| formula | symmetry | system | theory | remark | result |
|---|---|---|---|---|---|
| Mg2Zn2Si4P3N5 | P1 | ε = +2% along [100], all other strain components zero | PBE | doubtful | harmonic mean of the directional hole effective masses 2.412 m_e |
| WSTe | R3m | under 1 GPa pressure | vdW-DF-cx | - | harmonic mean of the directional hole effective masses 0.769 m_e |
| Na2MoO4 (sodium molybdate) | Cmcm | constrained to the Na2CrO4 lattice | r²SCAN | - | harmonic mean of the directional hole effective masses 1.780 m_e |
| In2Ga3PAs4 | R3m | under 6 GPa pressure | PBEsol | - | harmonic mean of the directional hole effective masses 0.104 m_e |
| GaPO4 | I-4 | - | PBE | doubtful | harmonic mean of the directional hole effective masses 4.667 m_e |
| ZrHf3O8 | C222 | - | LDA | doubtful | harmonic mean of the directional hole effective masses 1.117 m_e |
| La2GaAlO6 | P4/mmm | under 5 GPa pressure | PBEsol | doubtful: the k-points may have missed a band edge, or a crossing of bands | harmonic mean of the directional hole effective masses 1.257 m_e |
| Cu2GaBS4 | I-4 | - | PBE+D3(BJ) | - | harmonic mean of the directional hole effective masses 0.869 m_e |
| InGaScN3 | I4mm | - | PBE | doubtful: the gap is so narrow that the bands may be inverted | harmonic mean of the directional hole effective masses 0.638 m_e |
| Cu2InAlO4 | C2/m | +0.5% isotropic strain within the (001) plane | PBEsol | doubtful | harmonic mean of the directional hole effective masses 2.982 m_e |
| Pb2HfZrO6 | P4/mmm | - | PBE | doubtful | harmonic mean of the directional hole effective masses 1.651 m_e |
| Zr3Si5C8 | P3m1 | -1% uniaxial strain along [0001] | PBE | - | harmonic mean of the directional hole effective masses 0.373 m_e; energy relative to the unstrained structure 1.370 meV/atom; axial stress under uniaxial loading (tensile positive) -3.387 GPa |